Q: What does r2SCAN+rVV10 give for one Nb atom on free-standing graphene with a Stone-Wales defect (where it lands)?
A: The Bader charge of Nb is 1.60 e, the Hirshfeld moment of Nb is 0.43 μB, the net spin moment is 1 μB and the shortest Nb-C distance is 2.01 Å.